Simulation summary

When Y$_3$GaS$_6$ (space group Cmc2$_1$) (temperature: 900, carriers: electrons, doping: 19) is calculated with AMSET, without screening, in r2SCAN with spin-orbit coupling, the electron mobility at 900 K (AMSET) is 3 cm² V⁻¹ s⁻¹, the n-type Seebeck coefficient S (10¹⁹ cm⁻³, 900 K, AMSET) is -510 uV/K and the AMSET power factor at 900 K and optimal electron doping is 6.4 μW/(cm K²).
When Zn$_2$TeS (space group R3m) is calculated with AMSET without the carriers' screening of phonons (r2SCAN's bands fitted to HSE06's, with spin-orbit coupling), the electron mobility at 900 K (AMSET) is 57 cm² V⁻¹ s⁻¹, the AMSET power factor at 900 K and optimal electron doping is 5.4 μW/(cm K²), the n-type Seebeck coefficient S (10¹⁹ cm⁻³, 900 K, AMSET) is -238 uV/K, the peak dimensionless figure of merit for electron carriers at 900 K with an assumed phonon thermal conductivity κ$_{ph}$ is 0.37, the AMSET-calculated n-type mobility at 900 K along the axis with the second-highest mobility is 58 cm² V⁻¹ s⁻¹ and the electron POP scattering rate at 900 K (undoped crystal) is 128.8 per ps.
When In$_7$GaP$_8$ (space group F$\bar{4}$3m) is calculated with AMSET without the carriers' screening of phonons (r2SCAN's bands fitted to HSE06's, with spin-orbit coupling), the electron mobility at 900 K (AMSET) is 294 cm² V⁻¹ s⁻¹, the AMSET power factor at 900 K and optimal electron doping is 9.5 μW/(cm K²), the n-type Seebeck coefficient S (10¹⁹ cm⁻³, 900 K, AMSET) is -173 uV/K, the peak dimensionless figure of merit for electron carriers at 900 K with an assumed phonon thermal conductivity κ$_{ph}$ is 0.60, the AMSET-calculated n-type mobility at 900 K along the axis with the second-highest mobility is 294 cm² V⁻¹ s⁻¹ and the electron POP scattering rate at 900 K (undoped crystal) is 41.3 per ps.
We ran AMSET without the carriers' screening of phonons (r2SCAN's bands fitted to HSE06's, with spin-orbit coupling) on MgHg$_2$Te$_3$ (space group Cc) and found that its electron mobility at 900 K (AMSET) is 132 cm² V⁻¹ s⁻¹, its AMSET power factor at 900 K and optimal electron doping is 3.8 μW/(cm K²), its n-type Seebeck coefficient S (10¹⁹ cm⁻³, 900 K, AMSET) is -151 uV/K, its peak dimensionless figure of merit for electron carriers at 900 K with an assumed phonon thermal conductivity κ$_{ph}$ is 0.28, its AMSET-calculated n-type mobility at 900 K along the axis with the second-highest mobility is 131 cm² V⁻¹ s⁻¹ and its electron POP scattering rate at 900 K (undoped crystal) is 114.3 per ps.
We ran AMSET without the carriers' screening of phonons (r2SCAN's bands fitted to HSE06's, with spin-orbit coupling) on Lu$_2$TeO$_6$ (space group P4$_2$/mnm) and found that its electron mobility at 900 K (AMSET) is 3 cm² V⁻¹ s⁻¹, its AMSET power factor at 900 K and optimal electron doping is 2.4 μW/(cm K²), its n-type Seebeck coefficient S (10¹⁹ cm⁻³, 900 K, AMSET) is -397 uV/K, its peak dimensionless figure of merit for electron carriers at 900 K with an assumed phonon thermal conductivity κ$_{ph}$ is 0.17, its AMSET-calculated n-type mobility at 900 K along the axis with the second-highest mobility is 3 cm² V⁻¹ s⁻¹ and its electron POP scattering rate at 900 K (undoped crystal) is 596.9 per ps.
When BaLa2O4 (space group Pnma) is calculated with AMSET without the carriers' screening of phonons (r2SCAN's bands fitted to HSE06's, with spin-orbit coupling), the electron mobility at 900 K (AMSET) is 2 cm² V⁻¹ s⁻¹, the AMSET power factor at 900 K and optimal electron doping is 1.8 μW/(cm K²), the n-type Seebeck coefficient S (10¹⁹ cm⁻³, 900 K, AMSET) is -396 uV/K, the peak dimensionless figure of merit for electron carriers at 900 K with an assumed phonon thermal conductivity κ$_{ph}$ is 0.14, the AMSET-calculated n-type mobility at 900 K along the axis with the second-highest mobility is 2 cm² V⁻¹ s⁻¹ and the electron POP scattering rate at 900 K (undoped crystal) is 834.0 per ps.
We ran AMSET without the carriers' screening of phonons (r2SCAN's bands fitted to HSE06's, with spin-orbit coupling) on Sc$_3$GaO$_6$ (space group R$\bar{3}$) and found that its electron mobility at 900 K (AMSET) is 1 cm² V⁻¹ s⁻¹, its AMSET power factor at 900 K and optimal electron doping is 2.8 μW/(cm K²), its n-type Seebeck coefficient S (10¹⁹ cm⁻³, 900 K, AMSET) is -590 uV/K, its peak dimensionless figure of merit for electron carriers at 900 K with an assumed phonon thermal conductivity κ$_{ph}$ is 0.24, its AMSET-calculated n-type mobility at 900 K along the axis with the second-highest mobility is 1 cm² V⁻¹ s⁻¹ and its electron POP scattering rate at 900 K (undoped crystal) is 451.5 per ps.
We ran AMSET without the carriers' screening of phonons (r2SCAN's bands fitted to HSE06's, with spin-orbit coupling) on La$_6$MoO$_{12}$ (space group R$\bar{3}$) and found that its electron mobility at 900 K (AMSET) is 0.0 cm² V⁻¹ s⁻¹, its AMSET power factor at 900 K and optimal electron doping is 0.2 μW/(cm K²), its n-type Seebeck coefficient S (10¹⁹ cm⁻³, 900 K, AMSET) is -614 uV/K, its peak dimensionless figure of merit for electron carriers at 900 K with an assumed phonon thermal conductivity κ$_{ph}$ is 0.02, its AMSET-calculated n-type mobility at 900 K along the axis with the second-highest mobility is 0.0 cm² V⁻¹ s⁻¹ and its electron POP scattering rate at 900 K (undoped crystal) is 262.9 per ps.
When Cu$_2$MgBr$_4$ (space group I$\bar{4}$2m) is calculated with AMSET without the carriers' screening of phonons (r2SCAN's bands fitted to HSE06's, with spin-orbit coupling), the electron mobility at 900 K (AMSET) is 16 cm² V⁻¹ s⁻¹, the n-type Seebeck coefficient S (10¹⁹ cm⁻³, 900 K, AMSET) is -291 uV/K, the AMSET-calculated n-type mobility at 900 K along the axis with the second-highest mobility is 16 cm² V⁻¹ s⁻¹, the electron POP scattering rate at 900 K (undoped crystal) is 317.1 per ps, the relative contribution of polar optical phonons to electron scattering in the pure crystal at 900 K is 94 % and the electron conductivity σ$_n$ at 900 K (10¹⁹ electrons/cm³, AMSET) is 23 S/cm.
We ran AMSET without the carriers' screening of phonons (r2SCAN's bands fitted to HSE06's, with spin-orbit coupling) on BiZrO$_4$ (space group P$\bar{1}$) and found that its electron mobility at 900 K (AMSET) is 2 cm² V⁻¹ s⁻¹, its AMSET power factor at 900 K and optimal electron doping is 1.6 μW/(cm K²), its n-type Seebeck coefficient S (10¹⁹ cm⁻³, 900 K, AMSET) is -417 uV/K, its peak dimensionless figure of merit for electron carriers at 900 K with an assumed phonon thermal conductivity κ$_{ph}$ is 0.14, its AMSET-calculated n-type mobility at 900 K along the axis with the second-highest mobility is 2 cm² V⁻¹ s⁻¹ and its electron POP scattering rate at 900 K (undoped crystal) is 614.1 per ps.
When ilmenite-type CuVO3 (space group R-3) is calculated with AMSET without the carriers' screening of phonons (r2SCAN's bands fitted to HSE06's, with spin-orbit coupling), the electron mobility at 900 K (AMSET) is 2 cm² V⁻¹ s⁻¹, the AMSET power factor at 900 K and optimal electron doping is 13.9 μW/(cm K²), the n-type Seebeck coefficient S (10¹⁹ cm⁻³, 900 K, AMSET) is -650 uV/K, the peak dimensionless figure of merit for electron carriers at 900 K with an assumed phonon thermal conductivity κ$_{ph}$ is 1.02, the AMSET-calculated n-type mobility at 900 K along the axis with the second-highest mobility is 2 cm² V⁻¹ s⁻¹ and the electron POP scattering rate at 900 K (undoped crystal) is 209.3 per ps.
We ran AMSET without the carriers' screening of phonons (r2SCAN's bands fitted to HSE06's, with spin-orbit coupling) on Zn$_2$SiO$_4$-III (space group Pnma) and found that its electron mobility at 900 K (AMSET) is 9 cm² V⁻¹ s⁻¹, its AMSET power factor at 900 K and optimal electron doping is 2.3 μW/(cm K²), its n-type Seebeck coefficient S (10¹⁹ cm⁻³, 900 K, AMSET) is -307 uV/K, its peak dimensionless figure of merit for electron carriers at 900 K with an assumed phonon thermal conductivity κ$_{ph}$ is 0.17, its AMSET-calculated n-type mobility at 900 K along the axis with the second-highest mobility is 9 cm² V⁻¹ s⁻¹ and its electron POP scattering rate at 900 K (undoped crystal) is 460.7 per ps.
We ran AMSET without the carriers' screening of phonons (r2SCAN's bands fitted to HSE06's, with spin-orbit coupling) on MgNb2O6 (space group Pbcn) and found that its electron mobility at 900 K (AMSET) is 0.0 cm² V⁻¹ s⁻¹, its AMSET power factor at 900 K and optimal electron doping is 0.9 μW/(cm K²), its n-type Seebeck coefficient S (10¹⁹ cm⁻³, 900 K, AMSET) is -639 uV/K, its peak dimensionless figure of merit for electron carriers at 900 K with an assumed phonon thermal conductivity κ$_{ph}$ is 0.08, its AMSET-calculated n-type mobility at 900 K along the axis with the second-highest mobility is 0.0 cm² V⁻¹ s⁻¹ and its electron POP scattering rate at 900 K (undoped crystal) is 974.6 per ps.
When Y$_2$ScN$_3$ (space group P$\bar{3}$m1) is calculated with AMSET without the carriers' screening of phonons (r2SCAN's bands fitted to HSE06's, with spin-orbit coupling), the electron mobility at 900 K (AMSET) is 40 cm² V⁻¹ s⁻¹, the AMSET power factor at 900 K and optimal electron doping is 21.9 μW/(cm K²), the n-type Seebeck coefficient S (10¹⁹ cm⁻³, 900 K, AMSET) is -362 uV/K, the peak dimensionless figure of merit for electron carriers at 900 K with an assumed phonon thermal conductivity κ$_{ph}$ is 0.96, the AMSET-calculated n-type mobility at 900 K along the axis with the second-highest mobility is 40 cm² V⁻¹ s⁻¹ and the electron POP scattering rate at 900 K (undoped crystal) is 159.7 per ps.
When PbBiVO5 (space group P-1) is calculated with AMSET without the carriers' screening of phonons (r2SCAN's bands fitted to HSE06's, with spin-orbit coupling), the electron mobility at 900 K (AMSET) is 0.0 cm² V⁻¹ s⁻¹, the AMSET power factor at 900 K and optimal electron doping is 0.9 μW/(cm K²), the n-type Seebeck coefficient S (10¹⁹ cm⁻³, 900 K, AMSET) is -598 uV/K, the peak dimensionless figure of merit for electron carriers at 900 K with an assumed phonon thermal conductivity κ$_{ph}$ is 0.08, the AMSET-calculated n-type mobility at 900 K along the axis with the second-highest mobility is 0.0 cm² V⁻¹ s⁻¹ and the electron POP scattering rate at 900 K (undoped crystal) is 1564.2 per ps.